First-principles data

Calculations on Y8Fe (P-62m) with SevenNet-l3i5 (machine-learned potential) yield a shear modulus (Hill average) of 10.19 GPa, a Young's modulus (Hill average) of 28.41 GPa, an elastic constant C11 of 58.36 GPa, an elastic constant C12 of 42.84 GPa, an elastic constant C13 of 37.00 GPa and an elastic constant C33 of 54.36 GPa. With DFT (LDA), we obtain for In2Li2SiS6 (Cc, no. 9) (remark: doubtful: it includes the strain energy of another functional's geometry) an energy of formation of -0.95 eV/atom. Calculations on Pb3Zn5S6Te2 (P3m1) with hybrid DFT (HSE06) (remark: doubtful: the gap is so narrow that the bands may be crossed or inverted) yield a calculated smallest direct gap of 0.737 eV. Calculations on C4H6N2Te2Ge (Pmmn, no. 59) (at 4 GPa) with r2SCAN+D3(BJ) yield a calculated smallest direct gap of 2.160 eV.